Computed values

AM05 gives the (10$\bar{1}$0) face of hexagonal Ni$_2$W in No. 191 (film 3.5 angstroms in thickness) a density of states within about 0.2 eV of the Fermi energy of 1.541 states/eV per atom, a near-E$_F$ spin polarization of -18.73 % and a highest spin magnetic moment among all atomic sites of 0.548 Bohr magnetons.

HSEsol predicts that monoclinic Cu$_5$Mg in No. 12 has a density of states within about 0.2 eV of the Fermi energy of 0.245 states/eV per atom.